Calculated properties

r²SCAN run on InP [F-43m], Ga on P's site at the In core of the 30° Shockley partial, Burgers vector 1/6⟨112⟩, line along ⟨110⟩, glide plane (111), core structure: glide set, with its core atoms paired along the line, one defect per 16.7 Å of line finished: nearest-neighbour distance of Ga in the bulk, charge state -1 = 2.56 Å, Löwdin charge of Ga in the bulk, charge state -1 = -0.45 e, Hirshfeld-projected atomic moment of gallium in the bulk for defect charge -1 = 0.24 Bohr magnetons
PBEsol run on Ta [#229], substitutional Ga (Ta site) at the 1/2⟨111⟩ dislocation of screw character, b = 1/2⟨111⟩, ξ ∥ ⟨111⟩, defect repeated periodically every 8.5 Å along the line finished: bulk value of the shortest Ga bond length = 2.84 Å, Löwdin partial charge of Ga in bulk material = -0.78 e